Calculations on a single magnesium solute atom on a substitutional site 4.7 Å below the (111) surface of aluminum with rev-vdW-DF2 yield a z(Mg) − z(top atoms of clean surface) of -4.71 Å, an off-site displacement of Mg of 0.01 Å, a Mg–Al nearest-neighbour distance of 2.87 Å, a net Bader charge of Mg of 1.44 e and a maximum host-atom displacement of 0.06 Å.

With rev-vdW-DF2, we obtain for Mg in place of one Ir atom 2.2 Å below the Ir(111) surface a z(Mg) − z(top atoms of clean surface) of -2.17 Å, an off-site displacement of Mg of 0.01 Å, a Mg–Ir nearest-neighbour distance of 2.69 Å, a net Bader charge of Mg of 1.55 e and a maximum host-atom displacement of 0.04 Å.

Calculations on Mg in place of one Si atom in the top plane of the Si-terminated TaSi2(10-12) surface with rev-vdW-DF2 yield a z(Mg) − z(top atoms of clean surface) of 0.57 Å, an off-site displacement of Mg of 0.62 Å, a Mg–Si nearest-neighbour distance of 2.84 Å, a Mg–Ta nearest-neighbour distance of 2.91 Å, a net Bader charge of Mg of 1.07 e and a maximum host-atom displacement of 0.09 Å.

Calculations on a single magnesium solute atom on a substitutional site 1.2 Å below the (110) surface of rhodium with rev-vdW-DF2 yield a z(Mg) − z(top atoms of clean surface) of -1.12 Å, an off-site displacement of Mg of 0.08 Å, a Mg–Rh nearest-neighbour distance of 2.64 Å, a net Bader charge of Mg of 1.51 e and a maximum host-atom displacement of 0.07 Å.

Calculations on magnesium replacing one silicon atom in the topmost atomic plane of the cobalt/silicon-terminated (100) surface of CoSi with rev-vdW-DF2 yield a z(Mg) − z(top atoms of clean surface) of 0.48 Å, an off-site displacement of Mg of 0.49 Å, a Mg–Co nearest-neighbour distance of 2.56 Å, a Mg–Si nearest-neighbour distance of 2.75 Å, a net Bader charge of Mg of 1.36 e and a maximum host-atom displacement of 0.16 Å.

Calculations on Al-terminated γ-TiAl(110) with one Ti atom replaced by Mg at a depth of 4.2 Å (indexed on the four-atom unit cell) with rev-vdW-DF2 yield a z(Mg) − z(top atoms of clean surface) of -4.12 Å, an off-site displacement of Mg of 0.04 Å, a Mg–Ti nearest-neighbour distance of 2.80 Å, a Mg–Al nearest-neighbour distance of 2.87 Å, a net Bader charge of Mg of 1.40 e and a maximum host-atom displacement of 0.07 Å.

Calculations on Mg_Si in the topmost plane of tetragonal WSi2(112) (Si termination) with rev-vdW-DF2 yield a z(Mg) − z(top atoms of clean surface) of 0.37 Å, an off-site displacement of Mg of 0.37 Å, a Mg–Si nearest-neighbour distance of 2.76 Å, a Mg–W nearest-neighbour distance of 2.77 Å, a net Bader charge of Mg of 1.33 e and a maximum host-atom displacement of 0.10 Å.

Calculations on one magnesium atom incorporated on the aluminum sublattice of CoAl at 2.1 Å below the Al/Co-terminated (110) face with rev-vdW-DF2 yield a z(Mg) − z(top atoms of clean surface) of -2.10 Å, an off-site displacement of Mg of 0.02 Å, a Mg–Co nearest-neighbour distance of 2.46 Å, a Mg–Al nearest-neighbour distance of 2.83 Å, a net Bader charge of Mg of 1.49 e and a maximum host-atom displacement of 0.10 Å.